First-principles data

According to HSE06 with spin–orbit coupling, electron transport in Mg(NO3)2·2H2O (space group P21/c, no. 14) has a S (300 K, doping 1e+18 cm⁻³) of -683 uV/K, a S (300 K, doping 1e+19 cm⁻³) of -485 uV/K, a S (300 K, doping 1e+20 cm⁻³) of -290 uV/K and a S (300 K, doping 1e+21 cm⁻³) of -116 uV/K.
According to HSE06 with spin–orbit coupling, p-type carriers in α-dilanthanum trisulfide has a S (300 K, doping 1e+18 cm⁻³) of 530 uV/K, a S (300 K, doping 1e+19 cm⁻³) of 340 uV/K, a S (300 K, doping 1e+20 cm⁻³) of 189 uV/K and a S (300 K, doping 1e+21 cm⁻³) of 76 uV/K.